{"formula": "orthorhombic Ta₂AlCo₅", "sg": "#21", "case": "uniaxial strain ∥ [100]: -1.2%", "xc": "EAM (force field)", "lowest zone-centre optic mode frequency (negative when imaginary) [cm-1]": 68.98}
{"formula": "triclinic ZnTlAlSe₃Te", "sg": "#1", "case": "-0.5% equibiaxial strain in (001)", "xc": "PBEsol", "lowest zone-centre optic mode frequency (negative when imaginary) [cm-1]": 53.97}